Simulation summary

thermal ALD of Cu on Cu(111) with an [Cu(Me-amd)]2 half-cycle then a (CH3)3CNH2 half-cycle, doses: 10 Pa for 2 s then 100 Pa for 10 s, with 5 s purges, Me-amd: N,N'-dimethylacetamidinate / a mean-field microkinetic model on r²SCAN+rVV10//rev-vdW-DF2 (worse than guessing on published processes) (remark: this model missed its lab check; the precursor already loosens a ligand as it lands; the model has no sink for the precursor's carbon, so any that stays limits growth; unlimited, CVD-like growth from an endless supply of gas, with solid C favoured) / net growth per cycle (GPC) of Cu at 400 °C 240000 atoms/nm²